Simulation summary

At the B2GP-PLYP-D3(BJ)//ωB97X-D3(BJ) level, the gas-phase ion-pair formation e⁻ + BMeBr → BBr⁻ + CH3⁺ + e⁻ (remark: not checked against measurements) shows a thermodynamic threshold (T = 0 K) of 12.48 eV. According to CCSD(T)//ωB97X-D3(BJ), the gas-phase ion-pair formation e⁻ + AlOF → AlF⁺ + O⁻ + e⁻ (remark: not checked against measurements) has a thermodynamic threshold (T = 0 K) of 12.42 eV. According to PBE0-D3(BJ)//ωB97X-D3(BJ), the gas-phase dissociative ionization e⁻ + SiF3(hfac) → SiF3⁺ + hfac + 2 e⁻ (hfac: hexafluoroacetylacetonato) (remark: not checked against measurements) has a thermodynamic threshold (T = 0 K) of 13.69 eV. According to B2GP-PLYP-D3(BJ)//ωB97X-D3(BJ), the polar dissociation of an isolated P(OH)3 molecule to P(OH)2⁺ and OH⁻ by electron impact (remark: not checked against measurements) has a thermodynamic threshold (T = 0 K) of 9.80 eV.